Computed values

Task: estimate the revTPSS result for the PbS (11-20) surface (P6_3/mmc) (slab thickness = 6.1 Å).
Answer: WF 4.3 eV
As measured, PbS (Fm-3m) has a work function of 4.8 eV.

Task: estimate the DFT (PBEsol) result for HfZrCoSi2 (C2/m).
Answer: minimum optical phonon frequency ω_min at the Γ point (imaginary modes negative) 99.66 cm^-1

Q: What does hybrid DFT (HSE06) give for the (10-10) surface of Sc4Pd2AuGa (R-3m) (6.7 Å film)?
A: The WF is 3.4 eV.

Task: estimate the DFT (r2SCAN) result for the neutral P_i defect in CsTaP2O8 (C2/m) (relative to the pure elements, supercell of 48 atoms).
Answer: E_form 3.2 eV

Task: estimate the DFT (r2SCAN) result for a (001)-cut slab of ThC (ca. 8 Å thick, outermost thorium exchanged for zirconium).
Answer: calculated energy band gap 0.0 eV

Q: What does HSEsol give for the C_N defect in V4N2PAs (P-6m2) (1/8 substitution)?
A: The DOS within ~0.4 eV of EF is 0.468 states/eV per atom.

Task: estimate the hybrid DFT (HSE06) result for the As_Sb defect (site 2 of 4) in In3Al2PSb4 (R3m) (1/16 substitution).
Answer: calculated largest Eg near the Fermi energy 0.328 eV and calculated energy separation between the highest filled and lowest empty states 0.328 eV

Task: estimate the PET-MAD-S 1.6 (machine-learned potential) result for the Pb_In defect (site 2 of 4) in In4Ga3P3Sb4 (P1) (1/8 substitution).
Answer: energy of substitution 0.9 eV

Q: What does DFT (r2SCAN) give for the LaYPd2In4 (010) surface (Amm2) (slab thickness = 9.1 Å) (remark: doubtful)?
A: The DOS within ~0.2 eV of EF is 0.498 states/eV per atom.

Task: estimate the SevenNet-l3i5 (machine-learned potential) result for Co2NiAl4 (R3m) (remark: without LO-TO splitting).
Answer: maximum zone-center phonon frequency (no LO-TO splitting) 409 cm^-1

Q: What does DFT (PBEsol) give for the (110) surface of MgZr3Ti2 (P4/mmm) (6.4 Å film)?
A: The DOS within ~0.2 eV of EF is 1.575 states/eV per atom.

Q: What does hybrid DFT (HSE06) give for the Au_Cu defect in Ca2Pt3CuGa4 (P-4m2) (1/4 substitution)?
A: The energy of substitution is -0.4 eV.

Q: What does r2SCAN+rVV10+SOC give for Al substituting for Sn in A15 Mo3Sn (Pm-3n) (1 in 8) (remark: doubtful: it includes the strain energy of another functional's geometry)?
A: The energy of substitution is -1.2 eV.

Task: estimate the DFT (PBEsol) result for the neutral V_Ru defect in RuRhTe4 (P2_1/c) (relative to the pure elements, supercell of 24 atoms).
Answer: E_form 0.9 eV

Task: estimate the hybrid DFT (HSE06) result for Zr4NiCu (I422) (remark: doubtful: it includes the strain energy of another functional's geometry).
Answer: heat of formation -0.1 eV atom⁻¹

Task: estimate the DFT (LDA) result for Ga substituting for B in CuBSSe (I212121) (1 in 10) (remark: doubtful: it includes the strain energy of another functional's geometry).
Answer: energy of substitution -0.5 eV

Q: What does HISS+SOC give for a (100)-cut slab of CsHSe (roughly 10 angstroms thick, using the ordered phase's crystallographic axes)?
A: The calculated energy band gap is 3.8 eV.

Task: estimate the PBEsol+DMFT result for the neutral V_Ni defect (site 2 of 2) in ScNi2AsO6 (R3) (40-atom supercell).
Answer: largest long-lived d-shell local moment in the paramagnetic state 1.840 μB and largest unscreened (instantaneous) d-shell local moment 1.895 μB

Task: estimate the vdW-DF-C09 result for the (110) surface of Sr2P2O7 (C2/m) (5.7 Å film).
Answer: E_vac − E_CBM 1.1 eV

Q: What does DFT (PBEsol) give for the neutral Pb_Te defect in Pb4SSe2Te (Cmmm) (32-atom supercell)?
A: The net spin magnetic moment per cell is 0.096 μB and the largest local spin magnetic moment μ_spin is 0.022 μB.

Task: estimate the DFT (r2SCAN) result for Co substituting for B in BN (F-43m) (6.25% Co).
Answer: lattice constant a 3.664 Å, avg. dopant–NN distance (4 neighbors) 1.801 Å and lattice volume change on a per-atom basis 4.540 %

Task: estimate the DFT (r2SCAN) result for the (110) surface of CaMg2Ir (Cmcm) (11.7 Å film) (remark: doubtful).
Answer: DOS within ~0.2 eV of EF 0.514 states/eV per atom

Q: What does PET-OMat-S (machine-learned potential) give for the (001) surface of Sc2NiAl4Ge2 (I4/mmm) (9.3 Å film)?
A: The surface energy per unit area is 0.9 J/m2.

Q: What does DFT (r2SCAN) give for In6N3PAs2 (P31m)?
A: The DOS within ~0.4 eV of EF is 0.130 states/eV per atom.

Q: What does r2SCAN+D3(BJ)-ATM give for the Y4Ag2InGa (11-20) surface (R-3m) (slab thickness = 7.7 Å)?
A: The surface energy per unit area is 1.2 J/m2.

Task: estimate the hybrid DFT (HSE06) result for the neutral V_O defect (next to 2 Ru) in Ba3Ru2BiO9 (P-3m1) (relative to the pure elements, supercell of 30 atoms) (remark: doubtful: it includes the strain energy of another functional's geometry).
Answer: E_form 2.7 eV

Task: estimate the optB86b-vdW result for the MgGa (110) surface (Cmcm) (slab thickness = 11.0 Å).
Answer: calculated energy band gap 0.0 eV

Task: estimate the BEEF-vdW result for a freestanding sheet of ScIn2Se4 (R-3m) (1-layer-thick film).
Answer: cleavage energy Ecl 0.2 J/m2

Task: estimate the MS0 result for Mg4YCu (Cmmm).
Answer: DOS within ~0.4 eV of EF 0.512 states/eV per atom

Task: estimate the DFT (r2SCAN) result for the P_Cu defect in Sr2CuO3 (Immm) (1/5 substitution).
Answer: energy of substitution -1.3 eV

Task: estimate the rVV10 result for HfTiSnS6 (R3) (remark: doubtful: the gap is so narrow that the bands may be inverted).
Answer: electron effective mass 0.86 m₀

Task: estimate the vdW-DF2 result for Al2B2PSbAs2 (P1) (remark: doubtful: it includes the strain energy of another functional's geometry).
Answer: enthalpy of mixing ΔH_mix from the Cm end members Al2B2PAs3 and Al2B2PSb3 56.71 meV atom⁻¹